Calculated properties

crystal, case, theory, remark, result
an O vacancy near the interface of SiO2 on GaN(1-100), "4.5 Å into the amorphous SiO2 from interface 1, at a site bonded to 2 Si", HSE, one site in one model; not converged with the cell's size; this method missed its lab check, "E(+2/0) − E_V, with E_V of GaN 0.92 eV; conduction band minimum of GaN minus the (+2/0) charge transition level 2.29 eV; defect level (+2/0) above E_V of a-SiO₂ 1.96 eV; conduction band minimum of amorphous SiO₂ minus the (+2/0) charge transition level 5.51 eV"
O on N's site with added H near the interface of Al2O3 on GaN(0001), "6.2 Å into the GaN from interface 2, the N face, (000-1), of GaN against Al2O3", HSE, one site in one model; the passivant doesn't stay bonded at the defect; this method missed its lab check, "E(+2/0) − E_V, with E_V of GaN 2.26 eV"
Ga vacancy near the Al₂SiO₅/GaN(0001) interface, "depth 0.8 Å in GaN, interface 1 = Ga-polar (0001) GaN meeting Al₂SiO₅, 3 N + 1 O nearest neighbours", HISS, one site in one model; the same calculation in HSE06 missed its lab check, "E(+1/-1) − E_V, with E_V of GaN 1.57 eV; E(-1/-2) − E_V, with E_V of GaN 2.38 eV; E(-2/-3) − E_V, with E_V of GaN 3.11 eV"
an N vacancy near the interface of Si3N4 on the polar faces of GaN, "1.8 Å into the amorphous Si3N4 from interface 2, the N face, (000-1), of GaN against Si3N4, at a site bonded to 3 Si", r²SCAN, one site in one model; the same calculation in HSE06 missed its lab check, "E(+2/+1) − E_V, with E_V of GaN 1.05 eV; E(+1/-1) − E_V, with E_V of GaN 1.85 eV"